Computed values

[ωB97M-V/SMD//B3LYP-D4] aqueous cleavage of the Si-B bond of SiH2(OH)-BH3⁻ (a cluster model of boron-doped silicon) by OH⁻, 3 additional explicit water molecules, 1 M etchant, direct pathway without adduct formation (remark: this method missed its lab check; continuum solvation is poor at so high a charge): electronic energy of the reactant complex relative to the isolated reactants = -40.7 kJ/mol, electronic energy of the first transition state relative to the separated reactants (H transfer) = 95.3 kJ/mol, electronic energy of the intermediate relative to the separated reactants (with the bond whole) = 7.3 kJ/mol, electronic energy of the second transition state relative to the separated reactants (Si-O forms, Si-B breaks and H transfer) = 21.3 kJ/mol, ΔE_elec of the product complex vs. separated reactants = -161.8 kJ/mol
[ωB97M-V/SMD//B3LYP-D4] aqueous cleavage of the Al-O bond of Al(OH)2(H2O)-OSi(OH)3 (a cluster model of a silicate of Al) by water (helped by NH3), 3 additional explicit water molecules, 1 M etchant, hydrolysis (remark: this method missed its lab check; includes the metal's uptake of water; the metal may hold too few waters; forms with a further bridge, which can be much lower, were left out): electronic energy of the reactant complex relative to the isolated reactants = -124.7 kJ/mol, electronic barrier to Al–O bond scission measured from the separated reactants = -45.7 kJ/mol, ΔE_elec of the product complex vs. separated reactants = -97.0 kJ/mol
[ωB97M-V/SMD//B3LYP-D4] reaction of H3O⁺(aq) with the GaSb model cluster Ga(OH)2(H2O)-SbH2 that hydrolyzes the Ga–Sb bond, 3 additional explicit water molecules, 1 M etchant, hydrolysis (remark: this method missed its lab check; includes the metal's uptake of water; the metal may hold too few waters): electronic energy of the reactant complex relative to the isolated reactants = -92.4 kJ/mol, electronic energy of the first transition state relative to the separated reactants (3 H transfers) = 24.8 kJ/mol, electronic energy of the intermediate relative to the separated reactants (with the bond whole and no new group other than water on the metal) = -25.2 kJ/mol, electronic energy of the second transition state relative to the separated reactants (Ga-O forms and Ga-Sb breaks) = -14.4 kJ/mol, ΔE_elec of the product complex vs. separated reactants = -48.8 kJ/mol
[ωB97M-V/SMD//B3LYP-D4] wet-etch step in which HF in water breaks the Ge-O bond of the GeO2 cluster model GeCl(OH)2-OGeH3, 1 M etchant, 3 more waters treated explicitly, associative channel (remark: this method missed its lab check): electronic energy of the reactant complex relative to the isolated reactants = -35.9 kJ/mol, electronic energy ΔE of transition state 1 (2 hydrogen transfers and Ge–F bond formation) referenced to the free reactants = -25.9 kJ/mol, relative electronic energy of the first intermediate (adduct, separated reactants = 0) = -58.7 kJ/mol, electronic energy of the second transition state (hydrogen transfer) with respect to the isolated reactants = -47.1 kJ/mol, relative electronic energy of the second intermediate (adduct, separated reactants set to zero) = -55.3 kJ/mol, ΔE(TS3, Ge–O cleavage) relative to isolated reactants = -33.8 kJ/mol
[ωB97M-V/SMD//B3LYP-D4] the aqueous cleavage of the In-As bond of In(OH)2(H2O)-AsH2 (a cluster model of InAs) by H2SO4, 3 further explicit waters, etchant at 1 mol/L, its parts already together, a path on which the metal first binds the new group (remark: this method missed its lab check; includes the metal's uptake of water; the metal may hold too few waters): electronic energy of the reactant complex relative to the isolated reactants = -169.9 kJ/mol, electronic energy change from the separated reactants to the first intermediate (metal bearing a new group other than water, bond still intact) = -176.5 kJ/mol, relative electronic energy of TS2 (2 H transfers, separated reactants as zero) = -69.1 kJ/mol, IM2 electronic energy vs. isolated reactants (non-water ligand added to metal, target bond unbroken) = -129.8 kJ/mol, electronic energy of the third transition state (formation of the In–O bond) with respect to the isolated reactants = -114.8 kJ/mol, electronic energy of the third intermediate relative to the separated reactants (with the bond whole and a new group other than water on the metal) = -120.7 kJ/mol
[ωB97M-V/SMD//B3LYP-D4] SiF2-Si bond cleavage on model Si(100) (edge of a Si10 cage, H caps, etching species: HF, solvent: water), 1 M etchant, 3 more waters treated explicitly, associative channel (remark: this method missed its lab check): electronic energy of the reactant complex relative to the isolated reactants = -18.5 kJ/mol, ΔEel(separated reactants → TS1, Si–F formation + H transfer) = -22.7 kJ/mol, adduct-intermediate electronic energy measured from the reactants at infinite separation = -43.8 kJ/mol, electronic energy of the second transition state relative to the separated reactants (Si-Si breaks and 2 H transfers) = 15.5 kJ/mol, ΔE_elec of the product complex vs. separated reactants = -139.0 kJ/mol
[ωB97M-V/SMD//B3LYP-D4] aqueous oxidation of the Si-Si bond of SiH2(OH)-SiH2PH2 (a cluster model of phosphorus-doped silicon) by HO2⁻, 3 extra explicit H2O, [etchant] = 1 M, multistep oxidation pathway (remark: this method missed its lab check): electronic energy of the reactant complex relative to the isolated reactants = -67.4 kJ/mol, electronic energy of transition state 1 (silicon–oxygen bond formation) referenced to the infinitely separated reactants = -45.1 kJ/mol, adduct-intermediate electronic energy measured from the reactants at infinite separation = -67.0 kJ/mol, electronic energy of the second transition state relative to the separated reactants (Si-O forms, Si-Si breaks, O-O breaks and H transfer) = -49.8 kJ/mol, ΔE_elec of the product complex vs. separated reactants = -612.8 kJ/mol
[ωB97M-V/SMD//B3LYP-D4] aqueous cleavage of the Si-N bond of Si(NH2)2-NH in the ring Si(NH2)2NH(SiH2NH)2 (a cluster model of silicon nitride) by HF with H3O⁺, associative mechanism, 3 additional explicit waters, preformed etchant complex at 1 mol/L (remark: this method missed its lab check): electronic energy of the reactant complex relative to the isolated reactants = -103.0 kJ/mol, electronic energy of transition state 1 (silicon–fluorine bond formation) referenced to the infinitely separated reactants = -98.4 kJ/mol, relative electronic energy of the first intermediate (adduct, separated reactants = 0) = -173.4 kJ/mol, electronic energy of TS2 (Si–O bond formation) relative to separated reactants = -149.5 kJ/mol, relative electronic energy of the second intermediate (adduct, separated reactants set to zero) = -171.7 kJ/mol, TS3 electronic energy relative to the sum of the isolated reactant energies (2-fold H transfer) = -139.4 kJ/mol
[ωB97M-V/SMD//B3LYP-D4] aqueous cleavage of the Si-O bond of Si(CH(CH3)2)(OH)2-OSiH3 (a cluster model of a low-k film or a silane's monolayer) by HF2⁻, 1 M etchant, 3 more waters treated explicitly, associative channel (remark: this method missed its lab check): electronic energy of the reactant complex relative to the isolated reactants = -48.1 kJ/mol, electronic energy of transition state 1 (silicon–fluorine bond formation) referenced to the infinitely separated reactants = -16.0 kJ/mol, adduct-intermediate electronic energy measured from the reactants at infinite separation = -24.9 kJ/mol, electronic energy of TS2 (Si-O bond cleavage and H transfer) relative to the separated reactants = -19.9 kJ/mol, ΔE_elec of the product complex vs. separated reactants = -51.7 kJ/mol
[ωB97M-V/SMD//B3LYP-D4] aqueous reaction Si(OH)2NH(SiH2NH) (ring cluster model of silicon nitride) + HF2⁻ with Si–N cleavage at Si(OH)2-NH, 1 M etchant, 3 more waters treated explicitly, associative channel (remark: this method missed its lab check): electronic energy of the reactant complex relative to the isolated reactants = -55.4 kJ/mol, electronic energy of transition state 1 (silicon–fluorine bond formation) referenced to the infinitely separated reactants = -35.0 kJ/mol, adduct-intermediate electronic energy measured from the reactants at infinite separation = -137.1 kJ/mol, ΔE(TS2, Si–N cleavage) relative to separated reactants = -126.4 kJ/mol, ΔE_elec of the product complex vs. separated reactants = -175.8 kJ/mol
[ωB97M-V/SMD//B3LYP-D4] aqueous cleavage of the Si-H bond of SiH(SiH3)2-H (a cluster model of silicon) by two HF, associative mechanism, 3 additional explicit waters, preformed etchant complex at 1 mol/L (remark: this method missed its lab check): electronic energy of the reactant complex relative to the isolated reactants = -20.2 kJ/mol, electronic energy ΔE of transition state 1 (4 hydrogen transfers and Si–F bond formation) referenced to the free reactants = 40.7 kJ/mol, adduct-intermediate electronic energy measured from the reactants at infinite separation = 38.8 kJ/mol, second-transition-state electronic energy ΔE measured from the isolated reactants (Si–H bond scission accompanied by H transfer) = 44.3 kJ/mol, ΔE_elec of the product complex vs. separated reactants = -65.2 kJ/mol
[ωB97M-V/SMD//B3LYP-D4] Si–N bond rupture upon H3PO4 attack on the silicon nitride model compound Si(NHSiH3)(NH2)2-NHSiH3 in aqueous media, 1 M etchant, 3 more waters treated explicitly, associative channel (remark: this method missed its lab check): electronic energy of the reactant complex relative to the isolated reactants = -79.9 kJ/mol, electronic energy of transition state 1 (silicon–oxygen bond formation) referenced to the infinitely separated reactants = -69.1 kJ/mol, relative electronic energy of the first intermediate (adduct, separated reactants = 0) = -116.6 kJ/mol, relative electronic energy of TS2 (2 H transfers, separated reactants as zero) = -89.8 kJ/mol, relative electronic energy of the second intermediate (adduct, separated reactants set to zero) = -124.3 kJ/mol, ΔE(TS3, Si–N cleavage) relative to isolated reactants = -100.7 kJ/mol
[ωB97M-V/SMD//B3LYP-D4] wet-etch step in which HF in water breaks the Si-N bond of the SiCN cluster model Si(CH3)(NH2)2-NHSiH3, 1 M etchant, 3 more waters treated explicitly, associative channel (remark: this method missed its lab check): electronic energy of the reactant complex relative to the isolated reactants = -63.8 kJ/mol, electronic energy of transition state 1 (silicon–oxygen bond formation) referenced to the infinitely separated reactants = -41.4 kJ/mol, relative electronic energy of the first intermediate (adduct, separated reactants = 0) = -64.2 kJ/mol, relative electronic energy of TS2 (2 H transfers, separated reactants as zero) = -42.1 kJ/mol, relative electronic energy of the second intermediate (adduct, separated reactants set to zero) = -69.3 kJ/mol, TS3 electronic energy relative to the sum of the isolated reactant energies (2-fold H transfer) = -56.9 kJ/mol
[ωB97M-V/SMD//B3LYP-D4] wet-etch step in which HF in water breaks the Ge-Si bond of the SiGe cluster model GeH(SiH3)(OH)-SiH3, 1 M etchant, 3 more waters treated explicitly, associative channel (remark: this method missed its lab check): electronic energy of the reactant complex relative to the isolated reactants = -32.7 kJ/mol, electronic energy ΔE of transition state 1 (4 hydrogen transfers and Ge–F bond formation) referenced to the free reactants = 8.8 kJ/mol, adduct-intermediate electronic energy measured from the reactants at infinite separation = -50.2 kJ/mol, second-transition-state electronic energy ΔE measured from the isolated reactants (Ge–Si bond scission accompanied by 2 H transfers) = 118.3 kJ/mol, ΔE_elec of the product complex vs. separated reactants = -58.0 kJ/mol
[ωB97M-V/SMD//B3LYP-D4] cleavage of the Si–Si bond in the Si cluster model Si(SiH3)F2-SiH3 by NH3 in water, 1 M etchant, 3 more waters treated explicitly, associative channel (remark: this method missed its lab check): electronic energy of the reactant complex relative to the isolated reactants = -35.0 kJ/mol, electronic energy of the first transition state relative to the separated reactants (Si-N forms and Si-O forms) = -5.2 kJ/mol, relative electronic energy of the first intermediate (adduct, separated reactants = 0) = -40.3 kJ/mol, electronic energy of TS2 (Si–Si bond cleavage) relative to separated reactants = 19.0 kJ/mol, Eel(INT2, bond cleaved, new group on the center) − Eel(separated reactants) = 14.0 kJ/mol, TS3 electronic energy relative to the sum of the isolated reactant energies (2-fold H transfer) = 21.6 kJ/mol
[ωB97M-V/SMD//B3LYP-D4] HF2⁻-induced Si–Si cleavage of SiH2(OH)-Si(SiH3)3 in water (cluster model for Si), 1 M etchant, 3 more waters treated explicitly, associative channel (remark: this method missed its lab check): electronic energy of the reactant complex relative to the isolated reactants = -39.0 kJ/mol, electronic energy ΔE of transition state 1 (2 hydrogen transfers and Si–F bond formation) referenced to the free reactants = -20.0 kJ/mol, relative electronic energy of the first intermediate (adduct, separated reactants = 0) = -42.0 kJ/mol, electronic energy of TS2 (Si–Si bond cleavage) relative to separated reactants = -38.5 kJ/mol, Eel(INT2, bond cleaved, new group on the center) − Eel(separated reactants) = -52.5 kJ/mol, TS3 electronic energy (H transfer, vs. free reactants) = -18.9 kJ/mol
[ωB97M-V/SMD//B3LYP-D4] aq. H2O2 oxidation of GeH2(OH)-TeGeH3 (Ge-Te bond, GeTe cluster model), 3 extra explicit H2O, [etchant] = 1 M, multistep oxidation pathway (remark: this method missed its lab check): electronic energy of the reactant complex relative to the isolated reactants = -37.2 kJ/mol, electronic energy of the first intermediate relative to the separated reactants (with the bond whole after the oxidant has split) = -154.7 kJ/mol, relative electronic energy of TS2 (2 H transfers, separated reactants as zero) = -148.7 kJ/mol, electronic energy of the second intermediate relative to the separated reactants (with the bond whole after the oxidant has split) = -189.6 kJ/mol, electronic energy of the third transition state relative to the separated reactants (Te-O forms and 2 H transfers) = -145.8 kJ/mol, electronic energy of the third intermediate relative to the separated reactants (with the bond whole after the oxidant has split) = -185.6 kJ/mol
[ωB97M-V/SMD//B3LYP-D4] cleavage of the Sn–O bond by aqueous F⁻ in the Sn(OH)3-OSn(OH)3 cluster model of SnO2, 3 additional explicit waters, etchant concentration 1 mol/L, via initial coordination of the entering group to the metal (remark: this method missed its lab check; includes the metal's uptake of water; the metal may hold too few waters; forms with a further bridge, which can be much lower, were left out): electronic energy of the reactant complex relative to the isolated reactants = -153.4 kJ/mol, electronic energy ΔE of transition state 1 (2 hydrogen transfers and Sn–F bond formation) referenced to the free reactants = -117.3 kJ/mol, electronic energy of the uncleaved intermediate with a new non-water group attached to the metal, relative to the sum of the isolated reactant energies = -145.3 kJ/mol, ΔE(TS2, Sn–O cleavage) relative to separated reactants = -139.7 kJ/mol, ΔE_elec of the product complex vs. separated reactants = -163.5 kJ/mol
[ωB97M-V/SMD//B3LYP-D4] the aqueous cleavage of the Hf-O bond of HfF3-OSi(OH)3 (a cluster model of a silicate of Hf) by HF, 3 further explicit waters, etchant at 1 mol/L, a path on which the metal first binds the new group (remark: this method missed its lab check; includes the metal's uptake of water; the metal may hold too few waters; forms with a further bridge, which can be much lower, were left out): electronic energy of the reactant complex relative to the isolated reactants = -142.4 kJ/mol, electronic energy of transition state 1 (hafnium–fluorine bond formation) referenced to the infinitely separated reactants = -108.2 kJ/mol, electronic energy change from the separated reactants to the first intermediate (metal bearing a new group other than water, bond still intact) = -103.7 kJ/mol, electronic energy of the second transition state (hydrogen transfer) with respect to the isolated reactants = -104.0 kJ/mol, IM2 electronic energy vs. isolated reactants (non-water ligand added to metal, target bond unbroken) = -156.1 kJ/mol, TS3 electronic energy (H transfer, vs. free reactants) = -148.5 kJ/mol
[ωB97M-V/SMD//B3LYP-D4] breaking of the silicon-silicon bond in Si(OH)3-SiH3 (a molecular model of silicon) by liquid water, 1 further explicit water, in pure water, associative path (remark: this method missed its lab check): electronic energy of the reactant complex relative to the isolated reactants = -33.0 kJ/mol, electronic energy of transition state 1 (silicon–oxygen bond formation) referenced to the infinitely separated reactants = 20.6 kJ/mol, relative electronic energy of the first intermediate (adduct, separated reactants = 0) = 18.4 kJ/mol, electronic energy of the second transition state relative to the separated reactants (Si-Si breaks and H transfer) = 77.6 kJ/mol, Eel(INT2, bond cleaved, new group on the center) − Eel(separated reactants) = 60.6 kJ/mol, TS3 electronic energy relative to the sum of the isolated reactant energies (2-fold H transfer) = 76.3 kJ/mol
[ωB97M-V/SMD//B3LYP-D4] the aqueous cleavage of the Si-O bond of Si(CH2Cl)(OH)2-OSiH3 (a cluster model of a low-k film or a silane's monolayer) by OH⁻, 3 further explicit waters, etchant at 1 mol/L, associative path (remark: this method missed its lab check): electronic energy of the reactant complex relative to the isolated reactants = -92.7 kJ/mol, ΔEel(separated reactants → TS1, Si–O formation + H transfer) = -38.7 kJ/mol, adduct-intermediate electronic energy measured from the reactants at infinite separation = -83.6 kJ/mol, ΔE(TS2, Si–O cleavage) relative to separated reactants = -51.9 kJ/mol, ΔE_elec of the product complex vs. separated reactants = -89.0 kJ/mol
[ωB97M-V/SMD//B3LYP-D4] attack of F⁻(aq) that cleaves the Ti–O linkage in Ti(OH)3–OSi(OH)3 (a molecular model of titanium silicate), 3 additional explicit waters, etchant concentration 1 mol/L, via initial coordination of the entering group to the metal (remark: this method missed its lab check; includes the metal's uptake of water; the metal may hold too few waters; forms with a further bridge, which can be much lower, were left out): electronic energy of the reactant complex relative to the isolated reactants = -85.4 kJ/mol, electronic energy of transition state 1 (titanium–fluorine bond formation) referenced to the infinitely separated reactants = -76.4 kJ/mol, electronic energy change from the separated reactants to the first intermediate (metal bearing a new group other than water, bond still intact) = -115.3 kJ/mol, relative electronic energy of TS2 (2 H transfers, separated reactants as zero) = -63.0 kJ/mol, IM2 electronic energy vs. isolated reactants (non-water ligand added to metal, target bond unbroken) = -83.9 kJ/mol, ΔE(TS3, Ti–O cleavage) relative to isolated reactants = -78.2 kJ/mol
[ωB97M-V/SMD//B3LYP-D4] reaction in which peracetic acid oxidizes the Si–Sn bond of the SiGeSn model cluster Si(OH)3–SnH3 in water, 3 extra explicit H2O, [etchant] = 1 M, multistep oxidation pathway (remark: this method missed its lab check): electronic energy of the reactant complex relative to the isolated reactants = -51.9 kJ/mol, electronic energy of transition state 1 (silicon–oxygen bond formation) referenced to the infinitely separated reactants = -5.1 kJ/mol, relative electronic energy of the first intermediate (adduct, separated reactants = 0) = -9.6 kJ/mol, electronic energy of TS2 (Si-Sn bond cleavage and H transfer) relative to the separated reactants = 1.4 kJ/mol, Eel(INT2, bond cleaved, new group on the center) − Eel(separated reactants) = -30.1 kJ/mol, electronic energy of the third transition state relative to the separated reactants (Sn-O forms and O-O breaks) = -6.2 kJ/mol
[ωB97M-V/SMD//B3LYP-D4] H2SO4-assisted Si(OH)3-NH2 + H2O reaction (aqueous Si–N cleavage, silicon nitride cluster model), associative mechanism, 3 additional explicit waters, preformed etchant complex at 1 mol/L (remark: this method missed its lab check): electronic energy of the reactant complex relative to the isolated reactants = -79.2 kJ/mol, electronic energy of transition state 1 (silicon–oxygen bond formation) referenced to the infinitely separated reactants = -82.0 kJ/mol, relative electronic energy of the first intermediate (adduct, separated reactants = 0) = -99.0 kJ/mol, electronic energy of the second transition state (hydrogen transfer) with respect to the isolated reactants = -85.8 kJ/mol, relative electronic energy of the second intermediate (adduct, separated reactants set to zero) = -94.1 kJ/mol, E_elec of the Si–N cleavage/H-transfer transition state TS3 relative to the sum of the isolated reactant energies = -69.0 kJ/mol